Compound & Space group & Case & Method & Result \\
\hline
Nb4V2Si5 & Ibam & neutral Nb vacancy, site 8j at 0.25 0.44 0, Nb-rich & DFT (r2SCAN) & unrelaxed E$_{form}$ 3.11 eV; change in total magnetic moment 0.0 Bohr magnetons \\
BeSnAsP & No. 24 & neutral point defect V$_{\mathrm{P}}$, P-rich regime & DFT (r2SCAN) & unrelaxed E$_{form}$ 3.14 eV; change in total magnetic moment 1 Bohr magnetons \\
ErSF & No. 129 & neutral point defect V$_{\mathrm{Er}}$, Er-rich regime & DFT (r2SCAN) & unrelaxed E$_{form}$ 11.14 eV \\
Ca$_{2}$Ir$_{3}$Al$_{9}$ & No. 63 & neutral point defect V$_{\mathrm{Ca}}$, Ca-rich regime & DFT (r2SCAN) & unrelaxed E$_{form}$ 2.98 eV; change in total magnetic moment 0.0 Bohr magnetons \\